Computed values

We ran HSE12 on a neutral Mg vacancy in MgZrPdAg (space group F-43m) (32-atom cell) and found that its density of states within about 0.4 eV of the Fermi level is 0.559 states/eV per atom.